| Formula | Space group | Method | Remark | ΔEf [eV/atom] |
|---|---|---|---|---|
| cubic ordered Si0.5Ge0.5O2 | F-43m, No. 216 | LAK | - | -2.33 |
| trigonal ordered In2Se0.75S0.25 | P3m1, No. 156 | PBE+D3(BJ) | - | -0.31 |
| trigonal Bi1 Cl9 Cs3 Sb1 | P3m1, No. 156 | r2SCAN | doubtful: it includes the strain energy of another functional's geometry | -1.67 |
| MnRuPtPd | Pmmm | LDA | not the ground state | 0.04 |
| hexagonal B1 C1 Os1 | P-6m2, No. 187 | PET-OMat-S (machine-learned potential) | - | 0.84 |
| ZrTiI8 | C2 | PBE+D3(BJ) | - | -1.15 |
| monoclinic Al1 B7 N8 | Cm, No. 8 | PBE+D3(BJ) | - | -1.12 |
| monoclinic Ge3 Ni4 Pt4 V5 | Pm, No. 6 | PBEsol | - | -0.33 |
| monoclinic Cd1 Mg5 O6 | Cm, No. 8 | PBE | doubtful: it includes the strain energy of another functional's geometry | -2.32 |
| cubic Co1 Fe1 Si4 | Fd-3m, No. 227 | WC | doubtful: it includes the strain energy of another functional's geometry | -0.43 |
| orthorhombic As2 In3 P1 | Imm2, No. 44 | PBEsol | - | -0.20 |
| orthorhombic Hf1 Nb1 Si2 | Immm, No. 71 | r2SCAN | - | -0.42 |
| trigonal Mn3 Ni2 Pt1 Sb3 | P3m1, No. 156 | r2SCAN | doubtful: it includes the strain energy of another functional's geometry | -0.46 |
| monoclinic Co1 Ge2 Pt3 Si2 | Pm, No. 6 | PBE | - | -0.49 |
| tetragonal As1 O4 Tl1 | I-4, No. 82 | LDA | doubtful: it relaxed to a cell whose proportions differ from the given one's by over 8% | -1.00 |
| monoclinic Cu2 In2 S1 Se3 | C2, No. 5 | WC | - | -0.40 |
| hexagonal Cr1 Mo1 N2 | P-6m2, No. 187 | MACE-MPA-0 (machine-learned potential) | not the ground state | -0.26 |
| orthorhombic Ba2 Bi1 Nb1 O6 | Pmm2, No. 25 | PBE | doubtful: it includes the strain energy of another functional's geometry | -2.34 |
| tetragonal Ir2 Mo1 Ta1 | P4/mmm, No. 123 | PBE | doubtful: it includes the strain energy of another functional's geometry | -0.43 |
| rhombohedral C8 Li2 Pd3 S1 | R-3m, No. 166 | PBE | - | 1.46 |
| VMo3S8 | Imm2 | PBE+D3(BJ) | - | -1.00 |
| rhombohedral Se3 Si1 Zn1 | R3c, No. 161 | MACE-MPA-0 (machine-learned potential) | - | -0.24 |
| Tl2Ga2Se3Te | P3m1 | LDA | - | -0.28 |
| TiMo | Cmmm | r2SCAN | - | -0.07 |